Computed values

compound, space group, case, functional, work function φ [eV], experimental value
NiCo₂B(031) slab, Pnma, -, r2SCAN meta-GGA, 4.92, -
Rh₂FeSc(112) slab, P4/mmm, -, r2SCAN meta-GGA, 3.77, -
Ru₃TaC(110) slab, Pm3̄m, -, r2SCAN meta-GGA, 4.28, -
Fe2Pd, Immm, (013) surface, r2SCAN meta-GGA, 4.63, -
Ni₃Fe₃B₂(101) slab, P2₁, -, r2SCAN meta-GGA, 4.56, -
ZnSi₂Te(112̄0) slab, R3m, -, r2SCAN+rVV10, 4.76, -
ScNa₄As(112) slab, P4/nmm, -, r2SCAN meta-GGA, 2.88, -
Rh₂Mo₅Ti₃(110) slab, P4/mmm, -, r2SCAN meta-GGA, 4.43, -
Zr5Al3C, P63/mcm, (11-20) surface, r2SCAN meta-GGA, 4.42, -
CdAg₃Pd₄(112) slab, I4/mmm, -, DFT (PBEsol), 4.72, -
Cr₂MnO₆(201) slab, P4₂/mnm, -, r2SCAN meta-GGA, 6.54, -
titanium monocarbide(112̄4) slab, P6₃/mmc, -, r2SCAN meta-GGA, 2.58, TiC (Fm-3m): work function = 3.5 eV